HSE06 run on AlB2-type titanium diboride, point defect Br_B, sublattice concentration 1/16 (remark: doubtful: it includes the strain energy of another functional's geometry) finished: ΔE_sub = 11.31 eV
r²SCAN run on Ti2Pd3 (C2/m), Mg substituting for Pd (next to 7 Pd and 5 Ti), 1 in 18 finished: ΔE_sub = 1.03 eV
SevenNet-0 (machine-learned potential) run on Hf2N4Ti3 (P-3m1, #164), point defect P_N (site 2 of 2), sublattice concentration 1/16 finished: ΔE_sub = 2.61 eV
r²SCAN run on Hg2LaZn (Fm-3m, #225), point defect Sn_Zn, sublattice concentration 1/8 (remark: doubtful) finished: ΔE_sub = -0.36 eV
HSE06 run on As2Se3 (C2/m), B substituting for As (6-fold site), 1 in 12 (remark: doubtful: it includes the strain energy of another functional's geometry) finished: ΔE_sub = 0.68 eV
r2SCAN+SOC run on NbSiY (P4/nmm, #129), point defect Sc_Nb, sublattice concentration 1/8 finished: ΔE_sub = 0.10 eV
LDA run on rhombohedral bismuth (R-3m, #166), point defect Ge_Bi, sublattice concentration 1/32 (remark: doubtful) finished: ΔE_sub = 0.65 eV
HSE06 run on rhombohedral Ba2BiO6Ta, point defect La_Ba, sublattice concentration 1/8 (remark: doubtful: it includes the strain energy of another functional's geometry) finished: ΔE_sub = -0.03 eV
PBEsol run on AsNb4P3 (Pmm2, #25), point defect Ti_Nb (site 1 of 6), sublattice concentration 1/16 finished: ΔE_sub = -0.04 eV
PBEsol run on AsCuSr (P63/mmc, #194), point defect Pd_Cu, sublattice concentration 1/8 finished: ΔE_sub = -0.59 eV
PBEsol run on C3NbTa2W (R3m, #160), point defect Cr_Nb, sublattice concentration 1/4 finished: ΔE_sub = 2.00 eV
r²SCAN run on Cr3IrV4 (P4/mmm, #123), point defect Hf_V, sublattice concentration 1/16 finished: ΔE_sub = 0.97 eV